Computed values

We ran r2SCAN+rVV10 on CaSiH (R-3m) and found that its theoretical density is 2.19 g/cm^3, its energy above the convex hull of competing phases is 27 meV/atom, its cohesive energy per atom is 3.67 eV atom⁻¹ and its DOS at E<sub>F</sub> is 0.13 per eV per atom.

We ran r²SCAN on V<sub>6</sub>AlGe (Pm-3) and found that its mean atomic volume is 13 Å³ per atom.

We ran r²SCAN on Ac<sub>3</sub>Cu<sub>3</sub>Sb<sub>4</sub> (I-43d) and found that its net magnetization is 0.0 μB/atom.

When CdGeS<sub>3</sub> (I-42d) is calculated with r2SCAN with independent particles and HSE06's gap, where absorption reaches 1 per μm (remark: by direct transitions alone, 0.12 eV above the indirect gap), the threshold energy hν for an absorption coefficient of 1 per micron is 3.25 eV.